According to PET-MAD, on structures that it relaxed and DFT didn't, the (1 1 4) surface of orthorhombic La3Ni4Si4 in #71 (remark: on (114), with the saddle 0.39 eV below the gas) has a MLIP activation barrier E_a for H2 dissociation from the gas phase at MLIP-optimized geometries of 0.00 eV.
At the PET-MAD, on structures that it relaxed and DFT didn't level, the (100) surface of CuNi2O4 in Fd-3m (remark: on (100), next to Ni and O) shows a MLIP activation barrier E_a for H2 dissociation from the gas phase at MLIP-optimized geometries of 0.68 eV, a MLIP transition-state energy for H2 dissociation on MLIP-relaxed structures of 0.68 eV and an E_ads(dissociated H2, adjacent fragments, MLIP//MLIP) of -0.16 eV.
At the PET-MAD, on structures that it relaxed and DFT didn't level, the (0 1 0) surface of orthorhombic Rh3SiZn2 in #65 (remark: on the RhZn side of (010), with the saddle 0.49 eV below the gas) shows a MLIP activation barrier E_a for H2 dissociation from the gas phase at MLIP-optimized geometries of 0.00 eV.
According to PET-MAD, on structures that it relaxed and DFT didn't, the (10-110) surface of rhombohedral C5NbTa2Ti2 in #160 (remark: on the second side of (1 0 −1 10), next to C and Ti) has a MLIP activation barrier E_a for H2 dissociation from the gas phase at MLIP-optimized geometries of 0.59 eV, a ΔE‡(H2* dissociation, MLIP//MLIP) of 0.66 eV, a MLIP transition-state energy for H2 dissociation on MLIP-relaxed structures of 0.59 eV and an E_ads(dissociated H2, adjacent fragments, MLIP//MLIP) of 0.39 eV.
According to PET-MAD, on structures that it relaxed and DFT didn't, the (111) surface of UNiRu2 in P4/mmm (remark: on (111)) has a MLIP activation barrier E_a for H2 dissociation from the gas phase at MLIP-optimized geometries of 0.00 eV.
At the PET-MAD, on structures that it relaxed and DFT didn't level, the (0 0 1) surface of tetragonal AuFePd2 in #123 (remark: on the Pd side of (001), next to Pd) shows a MLIP activation barrier E_a for H2 dissociation from the gas phase at MLIP-optimized geometries of 0.20 eV, a MLIP transition-state energy for H2 dissociation on MLIP-relaxed structures of 0.20 eV and an E_ads(dissociated H2, adjacent fragments, MLIP//MLIP) of -0.21 eV.
At the PET-MAD, on structures that it relaxed and DFT didn't level, the (0001) surface of trigonal AlGe2Rh2 in #164 (remark: on (0001), nearest to Rh) shows a MLIP activation barrier E_a for H2 dissociation from the gas phase at MLIP-optimized geometries of 0.57 eV and a MLIP transition-state energy for H2 dissociation on MLIP-relaxed structures of 0.57 eV.